aqueous cleavage of the Si-C bond of SiF3-CH2SiH3 (a cluster model of SiC or SiCO) by OH⁻ with N(CH3)4⁺, 3 further explicit waters, etchant at 1 mol/L, its parts already together, associative path by ωB97M-V/SMD//B3LYP-D4 (remark: this method missed its lab check) -> ΔG‡(25 °C, largest rise from reactants or any earlier minimum) 140.5 kJ/mol, log10 of the Eyring rate constant per bond (s⁻¹) at 25 °C and 1 M preassociated etchant -11.8
Si–N bond-breaking reaction of Si(NHSiH3)2(NH2)-NHSiH3 (a cluster representing silicon nitride) with F⁻ and NH4⁺ in water, 3 further explicit waters, etchant at 1 mol/L, its parts already together, associative path by ωB97M-V/C-PCM//B3LYP-D4 (remark: this method missed its lab check; probably overstates the barrier, as another protonated group would leave first; ωB97M-V's Si-N barriers are far below those from measured etch rates) -> ΔG‡(25 °C, largest rise from reactants or any earlier minimum) 56.8 kJ/mol, log10 of the Eyring rate constant per bond (s⁻¹) at 25 °C and 1 M preassociated etchant 2.8
aqueous scission of the silicon–nitrogen bond in Si(CH3)3-NHSiH3 (a molecular model for SiCN) by H3PO4 in the presence of H3O⁺, 3 further explicit waters, etchant at 1 mol/L, its parts already together, direct path with no adduct by LC-ωPBE-D3(BJ)/SMD//B3LYP-D4 (remark: this method missed its lab check; ωB97M-V's Si-N barriers are far below those from measured etch rates) -> ΔG‡(25 °C, largest rise from reactants or any earlier minimum) 32.3 kJ/mol, log10 of the Eyring rate constant per bond (s⁻¹) at 25 °C and 1 M preassociated etchant 7.1
reaction of HF with SiF3–N(CH3)2 (model compound for SiCN) that cleaves the Si–N linkage in aqueous solution, 3 further explicit waters, etchant at 1 mol/L, an alternative to the lowest path found, associative path by PBE0-D3(BJ)/SMD//B3LYP-D4 (remark: this method missed its lab check; rough, as a constrained structure stands in for a saddle; ωB97M-V's Si-N barriers are far below those from measured etch rates) -> ΔG‡(25 °C, largest rise from reactants or any earlier minimum) 55.6 kJ/mol
the aqueous cleavage of the Si-N bond of Si(NH2)(OH)2-NHSiH3 (a cluster model of silicon nitride) by HF with H3PO4, 3 further explicit waters, etchant at 1 mol/L, its parts already together, an alternative to the lowest path found, associative path by ωB97M-V/SMD//B3LYP-D4 (remark: this method missed its lab check; rough, as a constrained structure stands in for a saddle; ωB97M-V's Si-N barriers are far below those from measured etch rates) -> ΔG‡(25 °C, largest rise from reactants or any earlier minimum) 28.5 kJ/mol
Cd(OH)(H2O)2-SH + H2O2 reaction in water (Cd–S bond oxidation, cluster model of CdS), 3 further explicit waters, etchant at 1 mol/L, an alternative to the lowest path found, multistep oxidation by r2SCAN-D4/SMD//B3LYP-D4 (remark: this method missed its lab check; a structure keeps a stray imaginary mode; the metal has fewer neighbors than in many solids, so may react far more easily than its film; the metal may hold too few waters; ωB97M-V's barriers on metals are below measured ones) -> ΔG‡(25 °C, largest rise from reactants or any earlier minimum) 66.0 kJ/mol
the aqueous cleavage of the Al-N bond of Al(OH)2(H2O)-NHAl(OH)2(H2O) (a cluster model of AlN) by HBr, 3 further explicit waters, etchant at 1 mol/L, its parts already together, an alternative to the lowest path found, direct path with no adduct by ωB97M-V/SMD//B3LYP-D4 (remark: this method missed its lab check; the metal has fewer neighbors than in many solids, so may react far more easily than its film; the metal may hold too few waters; ωB97M-V's barriers on metals are below measured ones; forms with a further bridge, which can be much lower, were left out) -> ΔG‡(25 °C, largest rise from reactants or any earlier minimum) 80.0 kJ/mol
the aqueous cleavage of the Si-O bond of Si(OH)3-OSi(OH)3 (a cluster model of SiO2) by H3PO4, 1 further explicit water, etchant at 1 mol/L, an alternative to the lowest path found, associative path by ωB97M-V/SMD//B3LYP-D4 (remark: this method missed its lab check) -> ΔG‡(25 °C, largest rise from reactants or any earlier minimum) 77.9 kJ/mol